DFT results

Crystal; Space group; System; Theory; Remark; Result
Hf2ZrTiO8; P-4m2; -; DFT-LDA; doubtful; longest Zr bond length in the first coordination shell 2.152 Å
ZnCl₂; -; 2D sheet; GGA-PBE; -; electron affinity 3.41 eV